Simulation summary

compound, symmetry, system, experiment, method, remark, result
VSn3S8, -, two-dimensional crystal, -, WC, doubtful, work function 6.3 eV
hexagonal Ga2CO, "P-6m2, No. 187", -, -, MACE-MPA-0 (machine-learned potential), -, K0 163 GPa
Na3LiCrO4, P-1, -, -, PBE+U, -, V/N 13 Å3/atom
cubic MoCoSi, "F-43m, No. 216", -, -, PET-OMat-S (machine-learned potential), -, V/N 14 Å3/atom
tetragonal HfSn3O8, "I-42m, No. 121", at 2.5 gigapascals, -, PBEsol, -, V/N 11 Å3/atom
monoclinic Zr5CN4, "C2/m, No. 12", -, -, PBEsol, -, electronic density of states near the Fermi level (within about 0.2 eV) 0.303 states/eV per atom
CoPtNi2Si4, Pm, +0.8% uniaxial strain along [100], -, PBE, -, V/N 13 Å3/atom
orthorhombic Sn5GeSi4, "Imm2, No. 44", -, -, PW91, -, calculated E_gap 0.4 eV
LaTaP2Cl2, R-3m, -, -, PBE, -, "density 5.389 g/cc; mean nearest-neighbour distance 2.608 Å; cell length a 4.731 Å; lattice constant c 21.59 Å; ⟨dNN⟩ (La site, 8-fold coordination) 3.057 Å"
cubic MgZnSc4O8, "F-43m, No. 216", -, -, PBE, -, conduction-band effective mass 0.58 m0
wurtzite LiBr, P63mc, -, "LiBr (NaCl structure, Fm-3m): band gap 7.95 eV", GW (G0W0@PBE), -, calculated E_gap 7.3 eV
orthorhombic NbWMoSi6, "Fmm2, No. 42", (001) plane strained biaxially by +1.2%, -, r²SCAN, -, cell length a 4.623 Å; unit-cell parameter b 8.021 Å; lattice constant c 13.65 Å; density 7.101 g/cc; mean nearest-neighbour distance 2.621 Å; minimum first-shell distance around Nb 2.644 Å
In3As2Sb, Imm2, -, -, PET-OMat-S (machine-learned potential), -, isotropic shear modulus μ (Hill approximation) 22.11 GPa; VRH Young's modulus 56.59 GPa; Poisson's ratio (Voigt–Reuss–Hill average) 0.280; empirically predicted hardness HV 3.339 GPa; aggregate compressional wave velocity VP 3.675 km/s; aggregate shear-wave velocity VS 2.032 km/s
Hf3TaTi4Si8, Pm, -, -, PBEsol, "doubtful: the average over energy may be far from the value at the Fermi level itself, and can even change the other way", electronic density of states near the Fermi level (within about 0.4 eV) 0.368 states/eV per atom
rhombohedral Ca3SbPO8, "R3m, No. 160", -, -, SevenNet-0 (machine-learned potential), -, frequency of the lowest Γ-point optical mode (negative values denote imaginary frequencies) -192.3 cm^-1
NbWTe4, P-6m2, "+2% uniaxial strain along [1-100], other dimensions held", -, rev-vdW-DF2, -, electronic density of states near the Fermi level (within about 0.2 eV) 0.569 states/eV per atom; ΔE vs. the undeformed cell 3.348 meV atom⁻¹; longitudinal stress in uniaxial tension (+) or compression (−) 2.184 GPa